## wurtzite CdS (space group No. 186), +3% equibiaxial strain in (0001), other strain components zero
Stillinger-Weber (force field) results
strain energy: 20.37 meV per atom
average in-plane stress (tensile positive): 4.151 GPa